Calculated properties

Task: estimate the DD-PBE0 on HSE06 geometries result for the point defect Ru_Ga in gallium mononitride (GaN) (charge +2, spin 1/2, about Cs symmetry, nucleus: Ga with 4 N at 1.92 to 2.02 Å, 3.24 Å from the atom with the most spin, mean of 2 alike) (remark: the isotropic part lacks core polarization).
Answer: ⁶⁹Ga isotropic hyperfine coupling 4.96 MHz and anisotropic part (A∥ − a_iso)/2 of the ⁶⁹Ga hyperfine interaction 1.84 MHz

Q: What does DFT-HSE06 give for the (C_O + Mg_Ga) complex in monoclinic gallium sesquioxide (charge 0, spin 1/2, on the O site with 3 Ga at a mean 1.91 Å and the Ga site with 6 O at a mean 2.00 Å, about C1 symmetry, nucleus: Ga with 3 O at 1.83 to 1.89 Å and 1 C at 1.93 Å, 1.93 Å from the atom with the most spin) (remark: the isotropic part lacks core polarization)?
A: The ⁶⁹Ga isotropic hyperfine coupling is -100 MHz and the anisotropic part (A∥ − a_iso)/2 of the ⁶⁹Ga hyperfine interaction is 9.64 MHz.